## (101)-oriented α-cristobalite SiO2 with 4.9 single surface silanol groups per square nanometer, etch step (*O)2Si(OH)2 + HCOOH(g) → (*O)Si(OCHO)(OH)2 + *OH (HCOOH breaking the Si-O back bond; once the site has reacted with 1 H2O), 1.63 nm² supercell
HSE06-D3(BJ)//r2SCAN+rVV10 with a CCSD(T) cluster correction results
remark: r2SCAN+rVV10 missed its lab check on barriers
energy barrier from the adsorbed reactants to the transition state: 1.48 eV
ETS (relative to separated reactants): 0.65 eV
Ea (reverse): 0.59 eV

## Si(100)-(2×1), with one F on each dimer atom, etch step (*Ge)2(*GeF)SiF + HF(g) → (*Ge)(*GeF)SiF2 + *GeH (HF breaking the Si-Ge back bond; Ge in place of three of the site's Si neighbours), 1.18 nm² cell
HSE06-D3(BJ)//r2SCAN+rVV10 with a ωB97M-V cluster correction results
remark: r2SCAN+rVV10 missed its lab check on barriers
energy barrier from the adsorbed reactants to the transition state: 1.62 eV
ETS (relative to separated reactants): 1.28 eV
Ea (reverse): 1.91 eV